| compound | symmetry | case | theory | remark | result |
|---|---|---|---|---|---|
| BaCa2Br6 | P-31m, no. 162 | - | DFT (r2SCAN) | - | direction-averaged hole mass mh (harmonic mean) 2.641 m_e |
| Al5P2As3 | C2, no. 5 | - | DFT (LDA) | - | direction-averaged hole mass mh (harmonic mean) 0.274 m_e |
| Rb2Li4Ac2BiSb3 | Cm | - | DFT-PBEsol | - | direction-averaged hole mass mh (harmonic mean) 0.253 m_e; G_VRH 19.11 GPa; Hill-averaged Young's modulus 45.51 GPa; highest Gamma-point phonon wavenumber of the calculated cell 350.5 1/cm; ΔE_mix vs. P-3m1 RbLi2AcBi2 and P-3m1 RbLi2AcSb2 0.713 meV/atom; Poisson's ratio νH in the Hill approximation 0.191 |
| Ba3SrPBr5 | Imm2, no. 44 | - | DFT-PBEsol | doubtful | direction-averaged hole mass mh (harmonic mean) 4.622 m_e |
| CdZn3S3Se | Cm | - | DFT (LDA) | - | direction-averaged hole mass mh (harmonic mean) 0.321 m_e |
| Ba2InGaO5 | Ima2 | - | DFT (r2SCAN) | doubtful | direction-averaged hole mass mh (harmonic mean) 0.714 m_e |
| AsSeCl | P3m1 | sheet, 2 layers | rev-vdW-DF2 | - | direction-averaged hole mass mh (harmonic mean) 0.826 m_e |
| BaVAsO6 | P312 | - | WC | - | direction-averaged hole mass mh (harmonic mean) 1.853 m_e |
| SrGa2S4 | I422 | - | DFT-PBEsol | - | direction-averaged hole mass mh (harmonic mean) 0.827 m_e; G_VRH 24.18 GPa; Hill-averaged Young's modulus 60.16 GPa; second-order elastic constant C11 61.27 GPa; second-order elastic constant C12 23.05 GPa; second-order elastic constant C13 19.49 GPa |
| Ca3GeN3 | R-3, no. 148 | - | vdW-DF3-opt2 | - | direction-averaged hole mass mh (harmonic mean) 1.397 m_e |
| SrMgZnSb2O8 | P3, no. 143 | - | optB88-vdW | doubtful | direction-averaged hole mass mh (harmonic mean) 6.346 m_e |
| Sr5CaHfO8 | Immm, no. 71 | - | DFT (r2SCAN) | doubtful | direction-averaged hole mass mh (harmonic mean) 1.298 m_e |
| SrCuO4 | P-1 | - | HLE16 | doubtful | direction-averaged hole mass mh (harmonic mean) 3.954 m_e |
| Cd3ZnS2Te2 | P3m1, no. 156 | - | r2SCAN+SOC | doubtful: the gap is so narrow that the bands may be inverted | direction-averaged hole mass mh (harmonic mean) 0.248 m_e |
| Sn2Mo2S5Se3 | Cm, no. 8 | - | r2SCAN+D3(BJ)-ATM | doubtful | direction-averaged hole mass mh (harmonic mean) 1.066 m_e |
| Al3PAs2 | Imm2, no. 44 | - | DFT (r2SCAN) | - | direction-averaged hole mass mh (harmonic mean) 0.343 m_e |
| Hf2S2TeSe | - | nanosheet | DFT-PBEsol | doubtful: the gap is so narrow that the bands may be inverted | direction-averaged hole mass mh (harmonic mean) 0.238 m_e |
| BeGaSiN3 | Cc, no. 9 | - | DFT (r2SCAN) | - | direction-averaged hole mass mh (harmonic mean) 0.810 m_e; G_VRH 153.4 GPa; Hill-averaged Young's modulus 373.1 GPa; Poisson's ratio νH in the Hill approximation 0.216; vL (polycrystal) 9.783 km/s; S-wave velocity of the polycrystalline material 5.888 km/s |
| In3AlSb2As2 | Amm2 | - | LAK | - | direction-averaged hole mass mh (harmonic mean) 0.106 m_e |
| Cu4Si2Se5S | Cm, no. 8 | - | N12 | - | direction-averaged hole mass mh (harmonic mean) 0.715 m_e |
| Bi5SbS2Te7 | Cm, no. 8 | nanosheet, 2 monolayers | r2SCAN+D3(BJ) | - | direction-averaged hole mass mh (harmonic mean) 1.225 m_e |
| Ga3Al2P4Sb | Imm2 | - | hybrid DFT (HSE06) | doubtful | direction-averaged hole mass mh (harmonic mean) 0.380 m_e |
| CdZn4S4Se | I-4m2, no. 119 | - | r2SCAN+D4 | - | direction-averaged hole mass mh (harmonic mean) 0.389 m_e |
| ZnTa2O6 | Imm2, no. 44 | - | r2SCAN+rVV10 | doubtful | direction-averaged hole mass mh (harmonic mean) 1.584 m_e |